DFT results

RPBE on rescaled r2SCAN geometries gives a free-standing 0.98 nm diameter [110] nanowire of ruthenium aluminide (Pm-3m) (24-atom Al12Ru12 repeat unit) (remark: not checked against measurements) a formation energy per atom relative to the parent bulk crystal at 0 K of 0.813 eV atom⁻¹ and an excess energy per unit nominal surface area at 0 K of 2.35 J/m².

PBEsol on rescaled r2SCAN geometries gives a free-standing 0.46 nm thick (111) film of aluminum (Fm-3m) (2 monolayers) (remark: not checked against measurements) a formation energy per atom relative to the parent bulk crystal at 0 K of 0.414 eV atom⁻¹ and an excess energy per unit nominal surface area at 0 K of 0.95 J/m².

RPBE on rescaled r2SCAN geometries gives a free-standing 1.3 nm thick (0001) film of tantalum nitride (P-6m2) (9-layer slab, Ta-terminated on both sides) (remark: not checked against measurements) an excess energy with respect to bulk at 0 K with metallic tantalum as the reference for surplus atoms of 0.312 eV atom⁻¹ and a 0 K surface excess energy per nominal area with a metallic Ta reservoir for off-stoichiometric atoms of 2.96 J/m².

RPBE on rescaled r2SCAN geometries gives a free-standing 0.61 nm thick (111) film of titanium nitride (Fm-3m) (5-layer slab, Ti-terminated on both sides) (remark: not checked against measurements) an excess energy with respect to bulk at 0 K with metallic titanium as the reference for surplus atoms of 0.327 eV atom⁻¹ and a 0 K surface excess energy per nominal area with a metallic Ti reservoir for off-stoichiometric atoms of 1.65 J/m².

RPBE on rescaled r2SCAN geometries gives a free-standing 3 nm thick (101) film of copper dialuminide (I4/mcm) (48 atomic layers thick, Al surface and Cu subsurface layers on each side, 0.34 Å apart before relaxation) (remark: not checked against measurements) a formation energy per atom relative to the parent bulk crystal at 0 K of 0.062 eV atom⁻¹ and an excess energy per unit nominal surface area at 0 K of 0.99 J/m².

r2SCAN gives a free-standing 1.77 nm thick (10-10) film of tungsten carbide (P-6m2) (asymmetric slab of 14 atomic layers, C-terminated top surface) (remark: not checked against measurements; magnetic here, unlike the bulk, perhaps spuriously) a formation energy per atom relative to the parent bulk crystal at 0 K of 0.289 eV atom⁻¹ and an excess energy per unit nominal surface area at 0 K of 3.91 J/m².

r2SCAN gives a free-standing 1.69 nm diameter [110] nanowire of iridium (Fm-3m) (periodic cell containing 43 atoms) (remark: not checked against measurements) a formation energy per atom relative to the parent bulk crystal at 0 K of 0.616 eV atom⁻¹ and an excess energy per unit nominal surface area at 0 K of 2.93 J/m².

RPBE on rescaled PBEsol geometries predicts that a free-standing 0.39 nm thick (100) film of Pt (Fm-3m) (2 atomic layers) (remark: not checked against measurements) has a formation energy per atom relative to the parent bulk crystal at 0 K of 0.806 eV atom⁻¹ and an excess energy per unit nominal surface area at 0 K of 1.62 J/m².

r2SCAN gives a free-standing 0.96 nm diameter [100] nanowire of AlIr (Pm-3m) (16-atom Al8Ir8 repeat unit) (remark: not checked against measurements) a formation energy per atom relative to the parent bulk crystal at 0 K of 0.885 eV atom⁻¹ and an excess energy per unit nominal surface area at 0 K of 2.52 J/m².

PBEsol on rescaled r2SCAN geometries gives a free-standing 0.78 nm diameter [110] nanowire of niobium phosphide (I41md) (14-atom Nb7P7 repeat unit) (remark: not checked against measurements) a formation energy per atom relative to the parent bulk crystal at 0 K of 1.206 eV atom⁻¹ and an excess energy per unit nominal surface area at 0 K of 2.38 J/m².

r2SCAN gives a free-standing 2.19 nm thick (100) film of AlPt (P213) (18 atomic planes, top and bottom Al/Pt-terminated and truncated 0.92 Å above the next Al/Pt plane) (remark: not checked against measurements) a formation energy per atom relative to the parent bulk crystal at 0 K of 0.127 eV atom⁻¹ and an excess energy per unit nominal surface area at 0 K of 1.54 J/m².

PBEsol on rescaled r2SCAN geometries gives a free-standing 2.36 nm thick (111) film of scandium trialuminide (Pm-3m) (10 monolayers) (remark: not checked against measurements) a formation energy per atom relative to the parent bulk crystal at 0 K of 0.125 eV atom⁻¹ and an excess energy per unit nominal surface area at 0 K of 1.39 J/m².